First-principles data

Formula & Symmetry & Method & Formation energy [eV atom⁻¹] \\
\hline
Mg8PdCu2 & C2/m & r²SCAN & -0.15 \\
La₃Ca₂Si₃O₁₃ & No. 176 & r²SCAN & -3.37 \\
C12H11ClO4S & P-1 & r2SCAN+rVV10 & -0.26 \\
Pd₉SrGe₂ & No. 141 & r²SCAN & -0.47 \\